First-principles data

Compound & Symmetry & Method & Volume [Å³/atom] \\
\hline
Mo$_{3}$Ir$_{2}$ & P4/mmm & SOGGA11 & 15.1 \\